Simulation summary

| Crystal | Case | Functional | Remark | Result |
|---|---|---|---|---|
| wet-etch step in which HF in water breaks the Si-O bond of the SiO2 cluster model Si(OH)3-OSiH3 | associative pathway, 3 additional explicit waters, etchant concentration 1 mol/L | LC-ωPBE-D3(BJ)/SMD//B3LYP-D4 | this method missed its lab check; in ωB97M-V/SMD it lies below a neighboring minimum, so is no barrier from that side | ΔG of TS2 vs. separated reactants (H transfer, 25 °C) 39.9 kJ/mol; ΔG‡ for Si-O bond cleavage via TS3 measured from the separated reactants at 25 °C 46.5 kJ/mol |
| gas-phase dissociative ionization e⁻ + MgCl(OtBu) → Mg(OtBu) + Cl⁺ + 2 e⁻ | - | ωB97M-V//ωB97X-D3(BJ) | not checked against measurements | thermodynamic threshold energy at 0 K 17.87 eV |